Computed values

GaNiIr2 in P4/mmm by hybrid DFT (HSE06) => elastic stiffness constant C13 253.7 GPa, elastic stiffness constant C33 325.1 GPa, elastic stiffness constant C44 182.6 GPa, VRH Poisson's ratio 0.337, longitudinal wave speed c_L in a polycrystal 5.025 km/s, transverse acoustic velocity v_T in polycrystalline form 2.491 km/s
CaSr2Se3 in P-3m1, at the lattice parameters of Sr2CaS3 by DD-RSH-CAM => theoretical E_g^dir 3.991 eV